Task: estimate the r²SCAN result for Mg₂Ru₅SiB₂ (P4/mbm).
Answer: 4d-projected electron count per Ru site in the occupied bands 7.5, occupied Ru 4d band centre relative to E_F -2.53 eV, 3p-projected electron count per Si site in the occupied bands 2.7, occupied Si 3p band centre relative to E_F -4.22 eV, 2p-projected electron count per B site in the occupied bands 2.5 and occupied B 2p band centre relative to E_F -4.18 eV